Calculated properties

ordered In0.5Al0.5N(100) (space group Pna2_1, orthorhombic)
functional: r2SCAN meta-GGA
surface energy: 1.9 J/m2

BiMg2ZnTe5(0001) (space group P3m1, trigonal)
functional: rev-vdW-DF2
surface energy: 0.3 J/m2

BaRu2Al9(21-30) (space group P6/mmm, hexagonal)
functional: r2SCAN meta-GGA
surface energy: 1.4 J/m2

Hf3C2As2 (space group P-3m1, trigonal)
functional: r2SCAN meta-GGA
atomic volume: 16 Å3/atom

HfPd2Au (space group I4/mmm, tetragonal), V_Pd[0] center
functional: r²SCAN with the RPA's correction
Pd vacancy formation energy with RPA correction: 2.54 eV

HgMoO4 (space group C2/c, monoclinic)
functional: r²SCAN+U
calculated density: 7.24 g/cm³
ΔE vs. competing phases: -61 meV/atom

AgNb2O6 (space group I222, orthorhombic)
functional: r2SCAN meta-GGA
magnetization M: 0.0 μB/atom

AlBr (space group F-43m, cubic)
functional: r2SCAN meta-GGA
calculated min. direct gap: 1.85 eV